crystal & case & functional & remark & result \\
\hline
clean copper (111) surface & reaction Ru(tmm)(CO)3 → Ru(tmm)(CO)2* + CO* (Ru(tmm)(CO)3 = tricarbonyl(trimethylenemethane)ruthenium) at a full inhibitor layer of 1,2,4-triazole (bound by triazole → C2H2N3* + ½ H2; 5.4 per nm²), 1.48 nm² periodic slab model & optB88-vdW//r2SCAN+rVV10 & not checked against measurements; a spectator ligand has slipped on or left its metal; the inhibitors move aside, over an unknown barrier & TS energy relative to separated reactants 1.58 eV; ΔE‡ (from the adsorbed state) 2.16 eV; change in transition-state energy on inhibition, inhibited minus uninhibited, most favourable site on each surface 1.62 eV \\
amorphous HfO$_2$ with 6.7×10¹⁴ OH/cm² & reaction [C2H5O]* + Hf(NEtMe)4 → NEtMe* + [C2H5O]Hf(NEtMe)3 (Hf(NEtMe)4 = tetrakis(ethylmethylamido)hafnium) at a full inhibitor layer of ethanol (bound by EtOH + OH* → C2H5O* + H2O; 5.9 per nm²), less one molecule per cell,, 1.19 nm² periodic slab model & HSE06-D3(BJ)//r2SCAN+rVV10 & not checked against measurements; from a constrained structure, not a true saddle; one patch of a glass that a learned potential made & TS energy relative to separated reactants 1.11 eV \\
clean ruthenium (0001) surface & reaction Hf(MeCp)2Me2 → C14H19Hf* + H* (by C-H scission; Hf(MeCp)2Me2 = dimethylbis(methylcyclopentadienyl)hafnium) at a full inhibitor layer of aniline (bound by aniline → C6H6N* + ½ H2; 1.9 per nm²), less one molecule per cell,, 1.57 nm² periodic slab model & optB88-vdW//r2SCAN+rVV10 & not checked against measurements & TS energy relative to separated reactants -0.93 eV; change in transition-state energy on inhibition, inhibited minus uninhibited, most favourable site on each surface 0.74 eV; reaction energy before product desorption, relative to the separated reactants -1.16 eV \\
methylated amorphous SiO2 (a model of SiOCH), with 2.8 Si-CH3 and 1.4 OH per nm² & reaction O-H* + Al(iBu)3 → O-Al(iBu)2* + isobutane (Al(iBu)3 = triisobutylaluminium) at a full inhibitor layer of (dimethylamino)trimethylsilane (bound by SiMe3(NMe2) + H* → SiC3H9* + C2H7N; 0.7 per nm²), 1.45 nm² cell & HSE06-D3(BJ)//r2SCAN+rVV10 & not checked against measurements; one patch of a glass that a learned potential made; the slab may have a lower form & TS energy relative to separated reactants 0.61 eV; ΔE‡ (from the adsorbed state) 1.59 eV; change in transition-state energy on inhibition, inhibited minus uninhibited, most favourable site on each surface 1.73 eV; reaction energy before product desorption, relative to the separated reactants -1.90 eV; overall energy change of reaction from isolated reactants to isolated products -1.52 eV \\